Calculated properties

With PBEsol, we obtain for a (11-20)-oriented BaPd2Ge surface [P63/mmc] (8.8 Å film) (remark: doubtful) a density of states within about 0.2 eV of the Fermi level of 0.837 states/eV per atom.
Calculations on Rh4Cu [I4/m] with OFR2 yield a density of states within about 0.2 eV of the Fermi level of 1.170 states/eV per atom.
With HSE12s, we obtain for NbInS2 [P-6m2] a density of states within about 0.2 eV of the Fermi level of 0.292 states/eV per atom and a mean Fermi velocity of 4.870 10⁵ m/s.
Calculations on a (0001)-oriented MgNi2Cu3 surface [R-3m] (12.5 Å film) with r2SCAN (remark: doubtful) yield a density of states within about 0.2 eV of the Fermi level of 0.714 states/eV per atom.
With SG4, we obtain for a (010)-oriented V5Ru6Zn surface [Cmmm] (6.3 Å film) a density of states within about 0.2 eV of the Fermi level of 1.190 states/eV per atom.
Calculations on the (100) surface of RhPtNi2 [I-4m2] (5.5 Å film) with r2SCAN yield a density of states within about 0.2 eV of the Fermi level of 1.219 states/eV per atom, a spin polarisation near the Fermi level of -51.32 % and a largest spin moment on one atom of 0.983 μB.
Calculations on the (010) surface of W2Mo [Cmcm] (13.3 Å film) with r2SCAN+rVV10 yield a density of states within about 0.2 eV of the Fermi level of 0.613 states/eV per atom.
With BEEF-vdW, we obtain for Y2HfN3 [P-3m1] a density of states within about 0.2 eV of the Fermi level of 0.186 states/eV per atom.
With HSE06, we obtain for a (001)-oriented YAu4 surface [C2/m] (9.4 Å film) a density of states within about 0.2 eV of the Fermi level of 0.294 states/eV per atom.
Calculations on a (10-10)-oriented Sc3ZnAl3Ge2 surface [P-62m] (11.7 Å film) with r2SCAN yield a density of states within about 0.2 eV of the Fermi level of 0.338 states/eV per atom.
Calculations on a (010)-oriented Ag2GeTe3 surface [Imm2] (13.1 Å film) with MS0 yield a density of states within about 0.2 eV of the Fermi level of 0.250 states/eV per atom.
Calculations on a (100)-oriented Cu2Zn3 surface [Fdd2] (8.7 Å film) with HSE06 yield a density of states within about 0.2 eV of the Fermi level of 0.260 states/eV per atom.